wurtzite AlN (P63mc), Ru on Al's site, charge -1, spin 1, about C3v symmetry, nucleus: Al with 4 N at 1.86 to 1.93 Å, 3.21 Å from the atom with the most spin, mean of 3 alike by r2SCAN on HSE06 geometries (remark: the ground state is unsure; the isotropic part lacks core polarization) -> ²⁷Al Fermi contact coupling A_iso 5.58 MHz, ²⁷Al dipolar hyperfine coupling b (A_∥ = a_iso + 2b) 0.53 MHz
sapphire (aluminium oxide), cobalt atom occupying an aluminum lattice site (CoAl), charge -2, spin 1, about C3 symmetry, nucleus: Al with 6 O at 1.78 to 2.00 Å, 3.56 Å from the atom with the most spin, mean of 3 alike by PBEsol on HSE06 geometries (remark: the isotropic part lacks core polarization) -> ²⁷Al Fermi contact coupling A_iso 1.22 MHz, ²⁷Al dipolar hyperfine coupling b (A_∥ = a_iso + 2b) 0.42 MHz